When the Ga$_\text{i}^{0}$ defect in hexagonal YCo$_3$Ga$_2$ (space group No. 191) (36-atom cell, from the pure elements) is calculated with GGA-PBEsol, the ΔE$_f$ is 0.91 eV.